Crystal	Case	Theory	Remark	Result
amorphous SiO₂ with 4.1 OH per 100 Å² of surface	reaction [C2H3O2]* + MoOCl4 → Cl* + [C2H3O2]MoOCl3 at a full inhibitor layer of acetic acid (bound by AcOH + OH* → C2H3O2* + H2O; 3.4 per nm²), simulation cell cross-section 1.45 nm²	HSE06-D3(BJ)//r²SCAN+rVV10	not checked against measurements; one patch of a glass that a learned potential made; the slab has a lower form	reaction energy to the adsorbed products, relative to the separated reactants -0.30 eV; E(separated products) − E(separated reactants) 0.20 eV
amorphous TiO2 with 4.1 OH per nm²	reaction O-[C6H11]* + MoCl5 → O-MoCl4* + [C6H11]Cl at a full inhibitor layer of 3-hexyne (bound by hexyne + H* → C6H11*; 2.7 per nm²), less one molecule per cell,, 1.46 nm² cell	optB88-vdW//r²SCAN+rVV10	not checked against measurements; an unconfirmed saddle; one patch of a glass that a learned potential made	ΔE‡ relative to the separated reactants -0.02 eV; energy barrier with respect to the adsorbed state 1.34 eV
Sr–Cs pair (neutral atoms, isolated)	zero of energy at infinitely separated atoms, lowest electronic state obtained	scalar-relativistic CCSD(T)	not checked against measurements; less sure, as one determinant describes the pair poorly	E_int at R = 0.6 Å 1739.0 eV
H–Xe pair (neutral atoms, isolated)	zero of energy at infinitely separated atoms, lowest electronic state obtained	scalar-relativistic r²SCAN	not checked against measurements	E_int at R = 0.05 Å 10036.1 eV; E_int at R = 0.07 Å 6263.5 eV; E_int at R = 0.1 Å 3635.7 eV; E_int at R = 0.125 Å 2520.3 eV; E_int at R = 0.15 Å 1847.5 eV; E_int at R = 0.2 Å 1110.1 eV